First-principles data

According to r2SCAN, a Nb atom occupying a Ta lattice site (Nb_Ta) in cubic AlNiCoTa [F-43m, no. 216] (1 out of 8) has a N(E) within ~0.4 eV of E_F of 0.614 states/eV per atom, an electron spin polarization in an energy window around E_F of -48.02 %, a cell spin magnetic moment of 11.76 μB and a largest local magnetic moment (spin contribution) of 1.276 μB.
According to r2SCAN, monoclinic SnCu2Te3 [Cm, no. 8] has a N(E) within ~0.4 eV of E_F of 0.169 states/eV per atom.
At the HSE03 level, trigonal Ti6O [P-31c, no. 163] shows a N(E) within ~0.4 eV of E_F of 0.532 states/eV per atom.
At the PBEsol level, Cu substituting for Os in OsSi [Pm-3m] (1 in 16) shows a N(E) within ~0.4 eV of E_F of 0.220 states/eV per atom.
According to LDA, neutral interstitial O (O_i) in orthorhombic Sc2YO4 [Cmcm, no. 63] (42 atoms per supercell) has a N(E) within ~0.4 eV of E_F of 0.140 states/eV per atom.
According to PBEsol, a neutral Zr vacancy in Zr2RhNiCu2In2 [P-4m2] (32-atom cell) has a N(E) within ~0.4 eV of E_F of 0.629 states/eV per atom.
According to HSE06, an O atom occupying a N lattice site (O_N) (site 2 of 3) in trigonal TiZr2Hf3N6 [P-3m1, no. 164] (1 out of 24) has a N(E) within ~0.4 eV of E_F of 0.268 states/eV per atom.
According to HSE06, a neutral Y vacancy defect (Vac_Y) in tetragonal CoYGe [P4/nmm, no. 129] (24 atoms per supercell) has a N(E) within ~0.4 eV of E_F of 0.345 states/eV per atom.
At the PBEsol level, orthorhombic Ni3CuCo6Ru6 [Fmm2, no. 42] shows a N(E) within ~0.4 eV of E_F of 1.288 states/eV per atom, an electron spin polarization in an energy window around E_F of -12.30 %, a largest local magnetic moment (spin contribution) of 1.432 μB and a mixing energy relative to Ru3Co3Cu2 and Ru3Co3Ni2 in the Pmm2 structure of 0.373 meV/atom.
At the PBEsol level, a neutral Au vacancy defect (Vac_Au) (site 3 of 3) in rhombohedral Au4Ba3 [R-3, no. 148] (28 atoms per supercell) shows a N(E) within ~0.4 eV of E_F of 0.567 states/eV per atom.
At the LDA level, orthorhombic Ag7ZnPt [Imm2, no. 44] shows a N(E) within ~0.4 eV of E_F of 0.252 states/eV per atom.
According to HSE06, Ge substituting for Ga in La3Ga4Cl [I4/mcm] (1 in 16) has a N(E) within ~0.4 eV of E_F of 0.289 states/eV per atom.